Calculated properties

In2NCl (Pmn21) by SevenNet-l3i5+D3(BJ) (machine-learned potential) (remark: doubtful: it relaxed to a cell whose proportions differ from the given one's by over 8%) → formation energy -0.15 eV per atom
La4N2Se3 (Pnnm), (100) surface, 10.8 Å film by PBEsol → electron affinity 3.47 eV